Simulation summary

r²SCAN+rVV10 gives chalcopyrite ZnGeSb₂ [I-42d] (remark: without LO-TO splitting) a highest zone-center phonon of 231 cm⁻¹.

HSE06 + SOC gives electrons in GaS [P-6m2] a Seebeck coefficient at 300 K (doping 1e+18 per cm³) of -605 μV/K, a Seebeck coefficient at 300 K (doping 1e+19 per cm³) of -407 μV/K, a Seebeck coefficient at 300 K (doping 1e+20 per cm³) of -209 μV/K and a Seebeck coefficient at 300 K (doping 1e+21 per cm³) of -48 μV/K.

r2SCAN gives takedaite (calcium orthoborate) a rms displacement at 298 K (Ca, c) of 0.103 Å, a rms displacement at 298 K (Ca, perpendicular to c) of 0.079 Å, a rms displacement at 298 K (B, c) of 0.092 Å, a rms displacement at 298 K (B, perpendicular to c) of 0.079 Å, a rms displacement at 298 K (O, c) of 0.125 Å and a rms displacement at 298 K (O, perpendicular to c) of 0.084 Å.

r2SCAN predicts that sodium gallate [R-3m] (for T = 600 K) has a lattice thermal conductivity within one 100 nm grain (a) of 5.9 W/(m K), a lattice thermal conductivity within one 100 nm grain (b) of 5.9 W/(m K) and a lattice thermal conductivity within one 100 nm grain (c) of 2.7 W/(m K).

r2SCAN predicts that magnesium selenite [Pnma] (for T = 300 K) has a cubic forces at classical thermal displacements percent of harmonic of 14, a four phonon percent of heat carrying phonons scattering of 4 and a tunnelling percent of conductivity of 6.

HSE06 gives Ag₂La₂O₂TeS [P4mm] an electronic permittivity of 6.46, a refractive index of 2.54, a birefringence of 0.081, a reflectance below the gap of 0.189 and an electronic polarisability of 25.4 Å³ per formula unit.

r2SCAN gives Na₂GeTeO₆ [P-31c] (for T = 300 K) a lattice thermal conductivity (a) of 10 W/(m K), a lattice thermal conductivity (b) of 10 W/(m K) and a lattice thermal conductivity (c) of 3.2 W/(m K).

r2SCAN gives MgSc₂Ge₂ [P4/mbm] a phonon-limited resistivity at 300 K of 30.0 μΩ cm.

r²SCAN+rVV10 predicts that ZrMnTe₃ [P2₁/m] has a rms displacement at 298 K (Te, a) of 0.096 Å, a rms displacement at 298 K (Te, b) of 0.089 Å and a rms displacement at 298 K (Te, c) of 0.097 Å.

r2SCAN predicts that Ir3Cu [R-3m] has a resistivity rise at 300 K of 0.36 % per K, a resistivity at 77 K of 1.0 μΩ cm, a resistivity of 8nm wire along best of three axes at 300 K of 11 μΩ cm, a current weighted mean free path at 300 K of 9.7 nm, a Drude lifetime at 300 K of 12 fs and an electronic thermal conductivity by Wiedemann Franz at 300 K of 110 W/(m K).

r2SCAN predicts that BiP₄O₁₂ [C2/c] has a vibrational free energy (50 K) of 94 meV/atom, a vibrational free energy (100 K) of 93 meV/atom, a vibrational free energy (200 K) of 85 meV/atom, a vibrational free energy (298 K) of 71 meV/atom, a vibrational free energy (600 K) of -3 meV/atom and a vibrational free energy (1000 K) of -151 meV/atom.

r²SCAN+U and HSE06 gives VMgY₂O₆ [P2₁/c] an electronic permittivity of 4.35, an ionic permittivity of 17.0, a refractive index of 2.09, a birefringence of 0.031, a reflectance below the gap of 0.124 and an electronic polarisability of 14.0 Å³ per formula unit.